Compound, Case, Method, Remark, Result
α-cristobalite SiO₂(101) surface with 4.9 single silanol groups per nm², "band of the O-H stretch of OH bonded to Si (one mode per cell) at the reacting site after the step O-H* + SiMe3(OMe) → O-SiMe2(OMe)* + CH4, slab model with a cell area of 1.6 nm²", r2SCAN+rVV10, not checked against measurements; the product may have lower forms, "infrared intensity (per cell, field normal to the surface) 2.5 km/mol"
"amorphous Si₂N₂O surface bearing 1.7 NH₂, 3.4 OH and 3.4 NH nm⁻²", "surface N atom (bonded to H and 3 Si; donating an H bond to O; 2.0 Å below the adsorbate-free surface's top heavy atom) beside intact adsorbed HfI4, surface coverage 0.85 nm⁻²", r2SCAN ΔSCF on r2SCAN+rVV10 geometries, "its lab check passed, but had no case like this; one small patch, and a learned potential made the glass; the surface is metastable, as it has a lower form; a bond of the surface opens", "core-level N 1s binding energy (from the vacuum level of the adsorbate-free surface, calibrated to one measured line) 403.92 eV; core-level N 1s binding-energy shift (relative to the substrate's own line) 1.72 eV; initial-state part of the N 1s shift (relative to the substrate's own line) 1.64 eV; final-state (screening) part of the N 1s shift (relative to the substrate's own line) 0.08 eV"
H/Si(100)-(2×1) at 1 ML coverage (one H on each dimerized Si), "gain peak (mostly the C-H stretch of CH3 bonded to N) in the infrared difference spectrum (after less before, reacting groups only, field normal to the surface, 20 cm-1 line width) of the step Si-H* + Hf(NEtMe)4 → Si-NEtMe* + HfH(NEtMe)3, slab model with a cell area of 1.2 nm²", r2SCAN+rVV10, not checked against measurements; the product may have lower forms, "infrared intensity gained (per cell, as that of one line of the same height) 16 km/mol"
p(2×2) asymmetric-dimer reconstruction of clean Ge(100), "I atom (bonded to Hf) of intact adsorbed HfI4, surface coverage 0.78 nm⁻²", r2SCAN ΔSCF on r2SCAN+rVV10 geometries, "not checked against measurements; less sure, as electrons probably drifted into a level that the hole pulls down; a charge-transfer final state, so the main line may lie higher", core-level I 3d5/2 binding-energy shift (relative to I bonded to Hf in gaseous HfI4) -1.75 eV; final-state (screening) part of the I 3d5/2 shift (relative to I bonded to Hf in gaseous HfI4) -1.71 eV